First-principles data

According to r2SCAN+rVV10, Cs4P3 (Cmcm) has a calculated bandgap of 0.45 eV.